Relaxed structures from a DFT study of these cases:
- a 2-atom Nb cluster on bare MgO(100)
- a single Nb adatom on bare MgO(100)
- a 3-atom Nb cluster on bare MgO(100)
- a 4-atom Nb cluster on bare MgO(100)
- a 5-atom Nb cluster on bare MgO(100)
- a 6-atom Nb cluster on bare MgO(100)

They can include metastable forms and reference structures, such as a clean host or a free molecule. Learned potentials proposed many of the starting structures, and made any amorphous part.

A slab (Mg48Nb4O48, net moment 2 μB), relaxed in rev-vdW-DF2 with the first 32 atoms held:
100
Lattice="11.8655 0 0 0 11.8655 0 0 0 22.7" pbc="T T F"
O 1.465 1.476 2
O 4.431 1.476 2
O 7.398 1.476 2
O 10.364 1.476 2
Mg 2.948 2.96 2.04
Mg 5.915 2.96 2.04
Mg 8.881 2.96 2.04
Mg 11.847 2.96 2.04
O 1.465 4.443 2
O 4.431 4.443 2
O 7.398 4.443 2
O 10.364 4.443 2
Mg 2.948 5.926 2.04
Mg 5.915 5.926 2.04
Mg 8.881 5.926 2.04
Mg 11.847 5.926 2.04
O 1.465 7.409 2
O 4.431 7.409 2
O 7.398 7.409 2
O 10.364 7.409 2
Mg 2.948 8.892 2.04
Mg 5.915 8.892 2.04
Mg 8.881 8.892 2.04
Mg 11.847 8.892 2.04
O 1.465 10.376 2
O 4.431 10.376 2
O 7.398 10.376 2
O 10.364 10.376 2
Mg 2.948 11.859 2.04
Mg 5.915 11.859 2.04
Mg 8.881 11.859 2.04
Mg 11.847 11.859 2.04
Mg 7.4 1.477 4.14
O 2.949 2.962 4.146
Mg 4.426 4.45 4.148
O 2.948 5.928 4.144
O 5.907 5.929 4.137
O 8.881 5.928 4.136
O 11.854 5.929 4.139
Mg 1.466 7.407 4.145
Mg 4.429 7.409 4.144
Mg 7.396 7.409 4.144
Mg 10.367 7.407 4.145
O 2.948 8.89 4.142
O 5.908 8.891 4.139
O 8.881 8.893 4.14
O 11.853 8.891 4.139
Mg 1.471 10.367 4.143
Mg 4.426 10.368 4.145
O 2.949 11.857 4.145
O 5.927 0.006 4.168
O 8.879 0.016 4.205
O 11.838 0.001 4.161
Mg 1.467 1.481 4.154
Mg 4.429 1.478 4.156
Mg 10.363 1.479 4.156
O 5.926 2.947 4.168
O 8.878 2.934 4.203
O 11.837 2.949 4.168
Mg 1.466 4.448 4.151
Mg 7.395 4.452 4.152
Mg 10.369 4.451 4.153
Mg 7.395 10.366 4.154
Mg 10.366 10.366 4.153
O 7.373 4.479 6.239
O 10.384 4.478 6.241
O 1.471 1.473 6.285
O 4.428 1.476 6.288
Mg 0.029 3.014 6.308
Mg 2.946 2.961 6.27
Mg 5.864 3.018 6.289
Mg 8.884 3.09 6.346
O 1.479 4.455 6.286
O 4.418 4.456 6.289
Mg 2.947 5.932 6.266
Mg 5.91 5.942 6.259
Mg 8.88 5.948 6.268
Mg 11.851 5.94 6.268
O 1.467 7.41 6.289
O 4.43 7.41 6.289
O 7.395 7.41 6.283
O 10.365 7.411 6.283
Mg 2.948 8.885 6.263
Mg 5.911 8.877 6.263
Mg 8.88 8.865 6.268
Mg 11.852 8.877 6.262
O 7.375 10.345 6.253
O 10.389 10.345 6.259
O 1.478 10.364 6.285
O 4.417 10.363 6.285
Mg 0.039 11.807 6.253
Mg 5.859 11.803 6.273
Mg 2.948 11.858 6.267
Mg 8.882 11.714 6.351
O 7.343 1.479 6.512
O 10.417 1.466 6.458
Nb 10.119 1.437 8.604
Nb 7.694 1.494 8.606
Nb 9.048 3.631 9.407
Nb 8.995 1.833 10.944

A slab (Mg48Nb5O48, net moment 1 μB), relaxed in r2SCAN+rVV10 with the first 32 atoms held:
101
Lattice="11.8655 0 0 0 11.8655 0 0 0 22.7" pbc="T T F"
O 1.465 1.476 2
O 4.431 1.476 2
O 7.398 1.476 2
O 10.364 1.476 2
Mg 2.948 2.96 2.04
Mg 5.915 2.96 2.04
Mg 8.881 2.96 2.04
Mg 11.847 2.96 2.04
O 1.465 4.443 2
O 4.431 4.443 2
O 7.398 4.443 2
O 10.364 4.443 2
Mg 2.948 5.926 2.04
Mg 5.915 5.926 2.04
Mg 8.881 5.926 2.04
Mg 11.847 5.926 2.04
O 1.465 7.409 2
O 4.431 7.409 2
O 7.398 7.409 2
O 10.364 7.409 2
Mg 2.948 8.892 2.04
Mg 5.915 8.892 2.04
Mg 8.881 8.892 2.04
Mg 11.847 8.892 2.04
O 1.465 10.376 2
O 4.431 10.376 2
O 7.398 10.376 2
O 10.364 10.376 2
Mg 2.948 11.859 2.04
Mg 5.915 11.859 2.04
Mg 8.881 11.859 2.04
Mg 11.847 11.859 2.04
O 5.899 0.009 4.096
Mg 1.469 1.477 4.112
Mg 4.428 1.48 4.112
Mg 7.391 1.483 4.116
Mg 10.357 1.473 4.123
O 2.95 2.958 4.108
O 5.91 2.968 4.108
O 8.88 2.961 4.111
O 11.853 2.951 4.107
Mg 1.478 4.429 4.106
Mg 4.431 4.438 4.112
Mg 7.397 4.439 4.125
Mg 10.367 4.429 4.119
O 2.957 5.92 4.107
O 5.93 5.938 4.129
O 11.849 5.925 4.117
Mg 1.479 7.406 4.118
Mg 4.434 7.416 4.123
Mg 7.389 7.406 4.113
Mg 10.377 7.396 4.134
O 2.947 8.894 4.111
O 5.924 8.882 4.128
Mg 1.469 10.376 4.125
Mg 4.425 10.383 4.116
Mg 7.371 10.403 4.1
Mg 10.367 10.384 4.113
O 8.891 11.849 4.128
O 11.835 11.844 4.13
O 2.94 11.863 4.108
O 8.882 5.948 4.163
O 8.894 8.879 4.157
O 11.826 8.892 4.163
O 7.345 10.429 6.117
Mg 0.014 0.037 6.203
Mg 2.949 0 6.202
Mg 5.892 0.016 6.203
O 1.469 1.481 6.223
O 4.423 1.485 6.221
O 7.377 1.505 6.208
O 10.365 1.469 6.218
Mg 8.882 2.944 6.211
Mg 11.851 2.943 6.2
Mg 2.953 2.955 6.199
Mg 5.908 2.959 6.202
O 1.488 4.42 6.214
O 4.427 4.439 6.223
O 7.382 4.436 6.215
O 10.39 4.402 6.199
Mg 0.061 5.846 6.175
Mg 2.965 5.923 6.2
Mg 5.871 5.894 6.203
O 1.505 7.383 6.199
O 4.439 7.408 6.218
Mg 2.964 8.891 6.211
Mg 8.789 8.984 6.167
O 1.471 10.391 6.215
O 4.402 10.396 6.208
Mg 8.81 0.058 6.27
Mg 8.894 5.801 6.288
O 10.45 7.324 6.331
Mg 0.107 8.879 6.287
Mg 5.85 8.964 6.27
O 7.373 7.424 6.388
O 10.35 10.4 6.388
Nb 10.3 7.474 8.436
Nb 7.849 7.745 8.512
Nb 10.028 9.923 8.511
Nb 7.618 10.154 9.366
Nb 9.088 8.685 10.616

A slab (Mg48Nb5O48, net moment 1 μB), relaxed in r2SCAN+rVV10 with the first 32 atoms held:
101
Lattice="11.8655 0 0 0 11.8655 0 0 0 22.7" pbc="T T F"
O 1.465 1.476 2
O 4.431 1.476 2
O 7.398 1.476 2
O 10.364 1.476 2
Mg 2.948 2.96 2.04
Mg 5.915 2.96 2.04
Mg 8.881 2.96 2.04
Mg 11.847 2.96 2.04
O 1.465 4.443 2
O 4.431 4.443 2
O 7.398 4.443 2
O 10.364 4.443 2
Mg 2.948 5.926 2.04
Mg 5.915 5.926 2.04
Mg 8.881 5.926 2.04
Mg 11.847 5.926 2.04
O 1.465 7.409 2
O 4.431 7.409 2
O 7.398 7.409 2
O 10.364 7.409 2
Mg 2.948 8.892 2.04
Mg 5.915 8.892 2.04
Mg 8.881 8.892 2.04
Mg 11.847 8.892 2.04
O 1.465 10.376 2
O 4.431 10.376 2
O 7.398 10.376 2
O 10.364 10.376 2
Mg 2.948 11.859 2.04
Mg 5.915 11.859 2.04
Mg 8.881 11.859 2.04
Mg 11.847 11.859 2.04
O 11.841 0 4.107
Mg 1.462 1.472 4.118
Mg 4.438 1.469 4.122
Mg 7.408 1.468 4.109
Mg 10.36 1.474 4.113
O 5.921 2.95 4.11
O 2.94 2.974 4.14
O 8.891 2.952 4.105
O 11.859 2.971 4.13
Mg 1.452 4.437 4.111
Mg 4.46 4.421 4.125
Mg 7.406 4.445 4.12
Mg 10.359 4.444 4.124
O 0 5.924 4.145
O 8.885 5.928 4.108
Mg 1.447 7.426 4.124
Mg 4.445 7.417 4.115
Mg 7.395 7.404 4.13
Mg 10.354 7.413 4.12
O 2.951 8.875 4.146
O 5.899 8.882 4.135
O 8.876 8.9 4.107
O 11.845 8.897 4.114
Mg 1.46 10.386 4.117
Mg 4.433 10.378 4.127
Mg 7.399 10.376 4.118
Mg 10.354 10.383 4.11
O 2.95 11.861 4.114
O 5.917 11.853 4.113
O 8.881 11.858 4.109
O 2.951 5.926 4.151
O 5.891 5.931 4.154
Mg 2.97 5.906 6.138
Mg 11.84 0.001 6.199
O 1.45 1.473 6.217
O 4.444 1.454 6.227
O 7.416 1.458 6.214
O 10.362 1.472 6.227
Mg 2.942 2.87 6.239
Mg 5.992 2.913 6.195
Mg 11.809 2.926 6.212
Mg 8.89 2.955 6.202
O 4.472 4.349 6.234
O 7.445 4.42 6.18
O 10.362 4.429 6.218
Mg 8.877 5.929 6.215
O 7.406 7.427 6.203
O 10.339 7.43 6.204
Mg 5.954 8.922 6.226
Mg 8.873 8.896 6.204
Mg 11.793 8.951 6.195
O 1.445 10.412 6.198
O 4.439 10.382 6.226
O 7.401 10.381 6.23
O 10.35 10.392 6.221
Mg 2.947 11.861 6.212
Mg 5.921 11.854 6.21
Mg 8.88 11.859 6.202
Mg 11.75 5.938 6.279
O 1.419 7.466 6.255
Mg 2.921 8.994 6.265
O 1.456 4.438 6.373
Mg 6.013 5.897 6.355
O 4.414 7.438 6.412
Nb 1.564 7.237 8.45
Nb 4.33 4.32 8.503
Nb 1.845 5.001 8.524
Nb 3.964 6.991 8.544
Nb 5.946 5.493 9.44

A slab (Mg48Nb5O48, net moment 1 μB), relaxed in r2SCAN+rVV10 with the first 32 atoms held:
101
Lattice="11.8655 0 0 0 11.8655 0 0 0 22.7" pbc="T T F"
O 1.465 1.476 2
O 4.431 1.476 2
O 7.398 1.476 2
O 10.364 1.476 2
Mg 2.948 2.96 2.04
Mg 5.915 2.96 2.04
Mg 8.881 2.96 2.04
Mg 11.847 2.96 2.04
O 1.465 4.443 2
O 4.431 4.443 2
O 7.398 4.443 2
O 10.364 4.443 2
Mg 2.948 5.926 2.04
Mg 5.915 5.926 2.04
Mg 8.881 5.926 2.04
Mg 11.847 5.926 2.04
O 1.465 7.409 2
O 4.431 7.409 2
O 7.398 7.409 2
O 10.364 7.409 2
Mg 2.948 8.892 2.04
Mg 5.915 8.892 2.04
Mg 8.881 8.892 2.04
Mg 11.847 8.892 2.04
O 1.465 10.376 2
O 4.431 10.376 2
O 7.398 10.376 2
O 10.364 10.376 2
Mg 2.948 11.859 2.04
Mg 5.915 11.859 2.04
Mg 8.881 11.859 2.04
Mg 11.847 11.859 2.04
Mg 1.474 1.485 4.125
Mg 4.433 1.474 4.122
Mg 7.386 1.48 4.12
Mg 10.342 1.499 4.124
O 2.939 2.951 4.122
O 5.909 2.966 4.106
O 8.877 2.964 4.116
Mg 1.462 4.444 4.122
Mg 4.434 4.446 4.111
Mg 7.387 4.454 4.107
Mg 10.361 4.455 4.12
O 2.955 5.92 4.106
O 5.915 5.926 4.107
O 8.874 5.932 4.106
O 11.847 5.926 4.11
Mg 1.469 7.397 4.12
Mg 4.442 7.398 4.107
Mg 7.395 7.406 4.111
Mg 10.367 7.408 4.123
O 2.952 8.889 4.117
O 5.921 8.886 4.106
O 8.89 8.901 4.122
Mg 1.487 10.354 4.124
Mg 4.443 10.372 4.12
Mg 7.396 10.378 4.122
Mg 10.355 10.367 4.126
O 5.915 11.859 4.11
O 8.899 0.002 4.152
O 11.839 2.941 4.151
O 11.856 8.911 4.152
O 2.93 11.85 4.152
O 11.847 11.859 4.16
O 4.437 1.49 6.211
O 7.359 1.501 6.203
Mg 2.986 2.998 6.198
Mg 5.902 2.965 6.203
Mg 8.81 3.03 6.184
O 1.478 4.448 6.211
O 4.436 4.447 6.22
O 7.379 4.462 6.219
O 10.34 4.481 6.203
Mg 2.954 5.913 6.203
Mg 5.915 5.926 6.2
Mg 8.876 5.938 6.204
Mg 11.847 5.926 6.215
O 1.49 7.37 6.203
O 4.451 7.39 6.219
O 7.393 7.405 6.22
O 10.351 7.404 6.211
Mg 3.019 8.822 6.184
Mg 5.927 8.887 6.203
Mg 8.843 8.854 6.199
O 4.47 10.351 6.202
O 7.393 10.362 6.211
Mg 5.915 11.859 6.214
Mg 11.845 11.861 6.152
Mg 8.767 0.011 6.297
O 1.469 1.479 6.298
O 10.276 1.565 6.344
Mg 11.83 3.073 6.297
Mg -0.001 8.778 6.296
O 1.553 10.288 6.348
O 10.361 10.372 6.298
Mg 3.063 11.841 6.296
Nb 1.073 1.081 8.458
Nb 10.458 1.383 8.544
Nb 1.37 10.47 8.54
Nb 10.759 10.768 8.457
Nb 11.84 -0.001 10.479

A slab (Mg48Nb5O48, net moment 1 μB), relaxed in PBEsol with the first 32 atoms held:
101
Lattice="11.8655 0 0 0 11.8655 0 0 0 22.7" pbc="T T F"
O 1.465 1.476 2
O 4.431 1.476 2
O 7.398 1.476 2
O 10.364 1.476 2
Mg 2.948 2.96 2.04
Mg 5.915 2.96 2.04
Mg 8.881 2.96 2.04
Mg 11.847 2.96 2.04
O 1.465 4.443 2
O 4.431 4.443 2
O 7.398 4.443 2
O 10.364 4.443 2
Mg 2.948 5.926 2.04
Mg 5.915 5.926 2.04
Mg 8.881 5.926 2.04
Mg 11.847 5.926 2.04
O 1.465 7.409 2
O 4.431 7.409 2
O 7.398 7.409 2
O 10.364 7.409 2
Mg 2.948 8.892 2.04
Mg 5.915 8.892 2.04
Mg 8.881 8.892 2.04
Mg 11.847 8.892 2.04
O 1.465 10.376 2
O 4.431 10.376 2
O 7.398 10.376 2
O 10.364 10.376 2
Mg 2.948 11.859 2.04
Mg 5.915 11.859 2.04
Mg 8.881 11.859 2.04
Mg 11.847 11.859 2.04
O 11.841 0 4.12
Mg 1.463 1.474 4.134
Mg 4.438 1.47 4.137
Mg 7.407 1.469 4.123
Mg 10.36 1.475 4.127
O 5.922 2.949 4.123
O 8.89 2.952 4.118
O 11.86 2.972 4.146
Mg 1.453 4.438 4.12
Mg 4.461 4.418 4.137
Mg 7.405 4.445 4.136
Mg 10.358 4.444 4.139
O 8.884 5.928 4.122
Mg 1.446 7.425 4.137
Mg 4.446 7.419 4.122
Mg 7.395 7.403 4.145
Mg 10.354 7.412 4.136
O 5.899 8.883 4.149
O 8.876 8.9 4.12
O 11.847 8.896 4.13
Mg 1.461 10.385 4.132
Mg 4.433 10.378 4.142
Mg 7.399 10.376 4.132
Mg 10.354 10.382 4.123
O 2.949 11.861 4.127
O 5.917 11.853 4.125
O 8.881 11.857 4.122
O 2.938 2.976 4.155
O 0.001 5.923 4.161
O 2.951 5.927 4.165
O 5.89 5.932 4.168
O 2.951 8.874 4.162
Mg 11.839 0.002 6.223
O 1.45 1.473 6.249
O 7.417 1.456 6.244
Mg 5.989 2.912 6.23
Mg 11.809 2.925 6.243
Mg 8.889 2.954 6.229
O 7.445 4.419 6.21
O 10.36 4.426 6.247
Mg 2.983 5.905 6.16
Mg 8.874 5.928 6.243
O 7.407 7.427 6.233
O 10.337 7.431 6.235
Mg 8.873 8.897 6.228
Mg 11.791 8.953 6.227
O 1.445 10.413 6.229
Mg 2.947 11.863 6.235
Mg 5.922 11.854 6.233
Mg 8.88 11.858 6.225
O 4.445 1.45 6.255
O 10.361 1.471 6.258
Mg 2.946 2.872 6.279
O 4.473 4.346 6.255
Mg 11.745 5.933 6.313
O 1.418 7.463 6.29
Mg 5.954 8.921 6.258
Mg 2.926 8.998 6.297
O 4.44 10.385 6.256
O 7.402 10.381 6.26
O 10.349 10.393 6.25
O 1.458 4.442 6.42
Mg 6.008 5.896 6.385
O 4.416 7.448 6.45
Nb 1.554 7.232 8.446
Nb 4.338 4.336 8.53
Nb 1.851 5.011 8.524
Nb 3.977 6.976 8.566
Nb 5.928 5.553 9.429

A slab (Mg48Nb5O48, net moment 1 μB), relaxed in rev-vdW-DF2 with the first 32 atoms held:
101
Lattice="11.8655 0 0 0 11.8655 0 0 0 22.7" pbc="T T F"
O 1.465 1.476 2
O 4.431 1.476 2
O 7.398 1.476 2
O 10.364 1.476 2
Mg 2.948 2.96 2.04
Mg 5.915 2.96 2.04
Mg 8.881 2.96 2.04
Mg 11.847 2.96 2.04
O 1.465 4.443 2
O 4.431 4.443 2
O 7.398 4.443 2
O 10.364 4.443 2
Mg 2.948 5.926 2.04
Mg 5.915 5.926 2.04
Mg 8.881 5.926 2.04
Mg 11.847 5.926 2.04
O 1.465 7.409 2
O 4.431 7.409 2
O 7.398 7.409 2
O 10.364 7.409 2
Mg 2.948 8.892 2.04
Mg 5.915 8.892 2.04
Mg 8.881 8.892 2.04
Mg 11.847 8.892 2.04
O 1.465 10.376 2
O 4.431 10.376 2
O 7.398 10.376 2
O 10.364 10.376 2
Mg 2.948 11.859 2.04
Mg 5.915 11.859 2.04
Mg 8.881 11.859 2.04
Mg 11.847 11.859 2.04
O 11.842 0 4.137
Mg 1.462 1.473 4.15
Mg 7.407 1.47 4.139
Mg 10.36 1.475 4.144
O 5.92 2.95 4.14
O 8.89 2.953 4.135
Mg 1.453 4.438 4.136
O 8.884 5.928 4.137
Mg 4.446 7.416 4.137
O 8.876 8.899 4.138
O 11.847 8.896 4.146
Mg 1.46 10.385 4.147
Mg 7.399 10.376 4.148
Mg 10.355 10.382 4.14
O 2.95 11.861 4.143
O 5.917 11.853 4.143
O 8.881 11.857 4.139
Mg 4.438 1.47 4.152
O 2.94 2.975 4.17
O 11.859 2.971 4.161
Mg 4.459 4.423 4.156
Mg 7.404 4.446 4.153
Mg 10.359 4.444 4.156
O 0.001 5.923 4.175
O 2.951 5.927 4.187
O 5.891 5.932 4.182
Mg 1.446 7.424 4.154
Mg 7.395 7.402 4.163
Mg 10.355 7.412 4.152
O 2.952 8.875 4.176
O 5.9 8.883 4.165
Mg 4.433 10.378 4.157
O 7.441 4.421 6.24
Mg 2.968 5.91 6.201
Mg 11.839 0 6.261
O 1.452 1.473 6.279
O 4.443 1.454 6.285
O 7.415 1.458 6.274
O 10.361 1.471 6.288
Mg 2.943 2.88 6.301
Mg 5.985 2.915 6.259
Mg 11.812 2.929 6.276
Mg 8.889 2.955 6.266
O 4.47 4.356 6.295
O 10.361 4.429 6.276
Mg 8.878 5.928 6.275
Mg 11.757 5.934 6.347
O 7.406 7.425 6.264
O 10.341 7.428 6.262
O 1.424 7.461 6.32
Mg 5.952 8.919 6.286
Mg 8.874 8.896 6.266
Mg 11.795 8.947 6.26
Mg 2.924 8.986 6.317
O 1.447 10.409 6.258
O 4.438 10.382 6.288
O 7.401 10.381 6.291
O 10.35 10.391 6.28
Mg 2.946 11.862 6.27
Mg 5.921 11.855 6.27
Mg 8.88 11.859 6.263
O 1.458 4.437 6.444
Mg 6.006 5.898 6.426
O 4.417 7.447 6.48
Nb 1.546 7.238 8.544
Nb 4.346 4.345 8.598
Nb 1.857 5.016 8.617
Nb 3.981 6.968 8.629
Nb 5.969 5.562 9.542

A slab (Mg48Nb5O48, net moment 1 μB), relaxed in PBEsol with the first 32 atoms held:
101
Lattice="11.8655 0 0 0 11.8655 0 0 0 22.7" pbc="T T F"
O 1.465 1.476 2
O 4.431 1.476 2
O 7.398 1.476 2
O 10.364 1.476 2
Mg 2.948 2.96 2.04
Mg 5.915 2.96 2.04
Mg 8.881 2.96 2.04
Mg 11.847 2.96 2.04
O 1.465 4.443 2
O 4.431 4.443 2
O 7.398 4.443 2
O 10.364 4.443 2
Mg 2.948 5.926 2.04
Mg 5.915 5.926 2.04
Mg 8.881 5.926 2.04
Mg 11.847 5.926 2.04
O 1.465 7.409 2
O 4.431 7.409 2
O 7.398 7.409 2
O 10.364 7.409 2
Mg 2.948 8.892 2.04
Mg 5.915 8.892 2.04
Mg 8.881 8.892 2.04
Mg 11.847 8.892 2.04
O 1.465 10.376 2
O 4.431 10.376 2
O 7.398 10.376 2
O 10.364 10.376 2
Mg 2.948 11.859 2.04
Mg 5.915 11.859 2.04
Mg 8.881 11.859 2.04
Mg 11.847 11.859 2.04
Mg 1.475 1.486 4.136
Mg 4.432 1.474 4.138
Mg 7.386 1.48 4.135
Mg 10.341 1.499 4.132
O 2.938 2.95 4.138
O 5.909 2.966 4.119
O 8.877 2.963 4.132
Mg 1.462 4.443 4.138
Mg 4.433 4.445 4.124
Mg 7.387 4.454 4.12
Mg 10.361 4.454 4.135
O 2.955 5.92 4.119
O 5.915 5.926 4.119
O 8.874 5.932 4.119
O 11.847 5.926 4.122
Mg 1.468 7.398 4.135
Mg 4.442 7.398 4.12
Mg 7.396 7.407 4.125
Mg 10.367 7.409 4.138
O 2.952 8.889 4.132
O 5.92 8.886 4.119
O 8.891 8.902 4.138
Mg 1.488 10.353 4.132
Mg 4.443 10.372 4.135
Mg 7.398 10.378 4.138
Mg 10.354 10.366 4.136
O 5.915 11.859 4.122
O 8.901 0.003 4.168
O 11.838 2.939 4.168
O 11.857 8.913 4.168
O 2.928 11.849 4.168
O 11.847 11.859 4.173
O 4.438 1.49 6.24
O 7.356 1.502 6.233
Mg 2.987 2.998 6.235
Mg 5.901 2.967 6.227
Mg 8.807 3.033 6.216
O 1.479 4.45 6.24
O 4.437 4.448 6.249
O 7.376 4.464 6.248
O 10.338 4.484 6.233
Mg 2.955 5.912 6.227
Mg 5.915 5.926 6.223
Mg 8.874 5.94 6.227
Mg 11.847 5.926 6.237
O 1.491 7.367 6.233
O 4.453 7.388 6.248
O 7.392 7.404 6.25
O 10.35 7.402 6.24
Mg 3.022 8.818 6.216
Mg 5.928 8.885 6.227
Mg 8.842 8.854 6.235
O 4.473 10.349 6.233
O 7.391 10.362 6.24
Mg 5.915 11.859 6.237
Mg 11.846 11.86 6.168
Mg 8.762 0.012 6.335
O 1.464 1.476 6.33
Mg 11.829 3.078 6.335
Mg 0 8.774 6.335
O 10.365 10.377 6.33
Mg 3.067 11.84 6.335
O 10.272 1.568 6.386
O 1.558 10.283 6.387
Nb 1.068 1.08 8.454
Nb 10.462 1.378 8.543
Nb 1.368 10.473 8.542
Nb 10.761 10.772 8.455
Nb 11.847 11.86 10.458

A slab (Mg48Nb5O48, net moment 1 μB), relaxed in rev-vdW-DF2 with the first 32 atoms held:
101
Lattice="11.8655 0 0 0 11.8655 0 0 0 22.7" pbc="T T F"
O 1.465 1.476 2
O 4.431 1.476 2
O 7.398 1.476 2
O 10.364 1.476 2
Mg 2.948 2.96 2.04
Mg 5.915 2.96 2.04
Mg 8.881 2.96 2.04
Mg 11.847 2.96 2.04
O 1.465 4.443 2
O 4.431 4.443 2
O 7.398 4.443 2
O 10.364 4.443 2
Mg 2.948 5.926 2.04
Mg 5.915 5.926 2.04
Mg 8.881 5.926 2.04
Mg 11.847 5.926 2.04
O 1.465 7.409 2
O 4.431 7.409 2
O 7.398 7.409 2
O 10.364 7.409 2
Mg 2.948 8.892 2.04
Mg 5.915 8.892 2.04
Mg 8.881 8.892 2.04
Mg 11.847 8.892 2.04
O 1.465 10.376 2
O 4.431 10.376 2
O 7.398 10.376 2
O 10.364 10.376 2
Mg 2.948 11.859 2.04
Mg 5.915 11.859 2.04
Mg 8.881 11.859 2.04
Mg 11.847 11.859 2.04
Mg 10.343 1.498 4.148
O 5.909 2.966 4.136
O 8.879 2.962 4.148
Mg 4.434 4.445 4.141
Mg 7.387 4.454 4.136
O 2.954 5.92 4.136
O 5.915 5.926 4.136
O 8.875 5.931 4.136
O 11.847 5.926 4.139
Mg 4.442 7.398 4.136
Mg 7.395 7.407 4.141
O 2.95 8.89 4.149
O 5.92 8.886 4.136
Mg 1.486 10.355 4.147
O 5.915 11.859 4.139
O 8.902 0.002 4.183
Mg 1.474 1.486 4.152
Mg 4.432 1.474 4.154
Mg 7.386 1.48 4.151
O 2.938 2.95 4.155
O 11.839 2.939 4.183
Mg 1.463 4.444 4.154
Mg 10.361 4.454 4.151
Mg 1.468 7.398 4.151
Mg 10.366 7.408 4.154
O 8.891 8.902 4.155
O 11.856 8.913 4.183
Mg 4.443 10.372 4.151
Mg 7.397 10.378 4.154
Mg 10.355 10.366 4.152
O 2.927 11.85 4.184
O 11.847 11.859 4.195
Mg 8.811 3.029 6.246
Mg 3.018 8.822 6.246
Mg 11.846 11.86 6.206
O 4.436 1.489 6.269
O 7.361 1.501 6.261
Mg 2.986 2.998 6.268
Mg 5.902 2.966 6.265
O 1.477 4.448 6.269
O 4.437 4.448 6.279
O 7.378 4.462 6.277
O 10.34 4.48 6.261
Mg 2.955 5.913 6.265
Mg 5.915 5.926 6.261
Mg 8.874 5.938 6.266
Mg 11.847 5.926 6.274
O 1.489 7.372 6.261
O 4.451 7.389 6.277
O 7.392 7.404 6.279
O 10.352 7.404 6.269
Mg 5.927 8.886 6.265
Mg 8.843 8.854 6.269
O 4.468 10.351 6.261
O 7.393 10.363 6.269
Mg 5.915 11.859 6.274
Mg 8.769 0.011 6.363
O 1.463 1.474 6.368
O 10.28 1.56 6.419
Mg 11.829 3.071 6.363
Mg -0.001 8.78 6.363
O 1.549 10.291 6.422
O 10.366 10.378 6.368
Mg 3.06 11.841 6.362
Nb 1.073 1.084 8.527
Nb 10.756 10.767 8.527
Nb 10.453 1.388 8.622
Nb 1.376 10.464 8.619
Nb 11.847 11.86 10.551

A slab (Mg48Nb6O48), relaxed in r2SCAN+rVV10 with the first 32 atoms held:
102
Lattice="11.8655 0 0 0 11.8655 0 0 0 22.7" pbc="T T F"
O 1.465 1.476 2
O 4.431 1.476 2
O 7.398 1.476 2
O 10.364 1.476 2
Mg 2.948 2.96 2.04
Mg 5.915 2.96 2.04
Mg 8.881 2.96 2.04
Mg 11.847 2.96 2.04
O 1.465 4.443 2
O 4.431 4.443 2
O 7.398 4.443 2
O 10.364 4.443 2
Mg 2.948 5.926 2.04
Mg 5.915 5.926 2.04
Mg 8.881 5.926 2.04
Mg 11.847 5.926 2.04
O 1.465 7.409 2
O 4.431 7.409 2
O 7.398 7.409 2
O 10.364 7.409 2
Mg 2.948 8.892 2.04
Mg 5.915 8.892 2.04
Mg 8.881 8.892 2.04
Mg 11.847 8.892 2.04
O 1.465 10.376 2
O 4.431 10.376 2
O 7.398 10.376 2
O 10.364 10.376 2
Mg 2.948 11.859 2.04
Mg 5.915 11.859 2.04
Mg 8.881 11.859 2.04
Mg 11.847 11.859 2.04
O 11.851 0.004 4.124
Mg 1.459 1.48 4.131
Mg 4.437 1.472 4.131
Mg 7.401 1.48 4.119
Mg 10.361 1.473 4.119
O 5.911 2.949 4.124
O 8.882 2.96 4.109
O 11.86 2.961 4.144
Mg 10.358 4.449 4.113
Mg 1.461 4.455 4.128
Mg 4.444 4.463 4.107
Mg 7.405 4.451 4.11
O 2.939 5.92 4.128
O 5.927 5.937 4.098
O 8.882 5.93 4.104
O 11.848 5.919 4.122
Mg 1.468 7.405 4.128
Mg 4.428 7.413 4.128
Mg 7.402 7.41 4.107
Mg 10.36 7.409 4.107
O 2.957 8.898 4.128
O 5.914 8.899 4.121
O 8.88 8.889 4.104
O 11.835 8.881 4.098
Mg 1.453 10.356 4.107
Mg 4.435 10.363 4.127
Mg 7.404 10.369 4.113
Mg 10.357 10.368 4.11
O 5.902 11.858 4.144
O 8.88 11.859 4.11
O 2.954 0.003 4.171
O 2.942 2.95 4.171
O 4.489 4.487 6.143
O 1.408 10.331 6.143
O 7.413 1.49 6.22
O 10.349 1.463 6.221
Mg 5.978 3.03 6.221
Mg 8.875 2.964 6.201
Mg 11.744 2.983 6.236
Mg 3.03 3.086 6.249
O 7.417 4.46 6.217
O 10.335 4.457 6.2
Mg 5.931 5.942 6.189
Mg 8.877 5.931 6.194
Mg 11.806 5.965 6.212
O 1.45 7.402 6.223
O 4.447 7.417 6.223
O 7.41 7.404 6.22
O 10.352 7.414 6.22
Mg 5.956 8.854 6.212
Mg 8.884 8.887 6.194
Mg 11.831 8.876 6.189
O 7.427 10.361 6.2
O 10.345 10.358 6.217
Mg 2.867 11.732 6.249
Mg 6.018 11.835 6.236
Mg 11.784 11.789 6.221
Mg 8.886 11.854 6.201
O 1.416 1.475 6.327
O 4.48 1.478 6.327
O 1.431 4.481 6.305
Mg 2.99 5.966 6.277
Mg 2.906 8.852 6.277
O 4.465 10.337 6.306
Nb 4.233 1.305 8.424
Nb 1.663 1.647 8.424
Nb 1.461 4.235 8.574
Nb 4.436 10.584 8.574
Nb 3.391 3.589 9.307
Nb 2.504 11.23 9.307
